## low-density amorphous InGaZnO$_4$ (5.24 g/cm³), Zn atom (bonded to 4 O; 3.99 Å from the defect) at interstitial H (charge -1; as a hydroxyl; nearest metals Zn at 2.6 Å, In at 2.7 Å, In at 2.7 Å, Ga at 3.0 Å and Ga at 3.3 Å)
r²SCAN results
remark: such values missed their lab check; a learned potential made the glass; metals trap two of the electrons, and in HSE06 such forms are almost never as stable as charge +1; includes a lasting rearrangement of the glass
⁶⁷Zn quadrupolar coupling constant C_Q: -22.8 MHz
asymmetry parameter η of the electric field gradient tensor: 0.32